Calculated properties

compound & symmetry & case & theory & remark & result \\
\hline
In3 Sr4 Zn1 & P4/mmm, #123 & - & MACE-MPA-0 (machine-learned potential) & without LO-TO splitting & highest phonon wavenumber at q = 0 (without LO–TO splitting) 107 cm^-1 \\
Lu1 P1 Pt1(11$\bar{2}$0) surface & P$\bar{6}$m2, #187 & thickness t = 6.1 Å & HSE12s+SOC & - & vacuum work function 4.26 eV \\
Zr3S2Se4 & C2/m & sheet, 2 layers & HSE06+D3(BJ) & - & ionisation energy 6.31 eV \\
ordered Hf$_{0.5}$Ti$_{0.5}$Zn & P4/mmm, #123 & Sc-for-Ti substitution, 1/8 substitution & r2SCAN+SOC & doubtful: it includes the strain energy of another functional's geometry & energy of substitution -0.14 eV \\
tetragonal KNbO$_3$ & - & Ru-for-Nb substitution, 1/8 substitution & PET-OMat-S (machine-learned potential) & - & energy of substitution 6.55 eV \\
Ba3 Ge2 In2(100) surface & Immm, #71 & thickness t = 8.9 Å & HSE06 hybrid DFT & - & computed electronic band gap 0.00 eV \\
ordered W$_{0.875}$Mo$_{0.125}$ & R$\bar{3}$m, #166 & - & N12 & - & density of states within about 0.4 eV of the Fermi energy 0.559 states/eV per atom \\
As4 Br1 K1 O6 & P6/mmm, #191 & Sn-for-As substitution, 1/12 substitution & DD-RSH-CAM & doubtful & computed width of the largest electronic gap close to E$_F$ 2.449 eV \\
In1 La1 Sc1(100) surface & P4/nmm, #129 & thickness t = 9.4 Å & r2SCAN meta-GGA & - & vacuum work function 2.95 eV \\
Ge2 I8 K1 Rb3 & Amm2, #38 & - & HSE06 hybrid DFT & - & mean separation ⟨d⟩ between potassium and its 9 closest neighbors 3.973 angstrom \\
Mg2ZnO3 & Cmmm & (010) surface, 6.4 Å film & HSE06+BSE & - & binding energy of the first direct exciton 1.075 eV; energy of the first bright exciton 3.274 eV \\
Au1 Ba1 Sn1 & P$\bar{6}$m2, #187 & - & DFT (PBEsol) & - & volume 29.4 Å^3/atom \\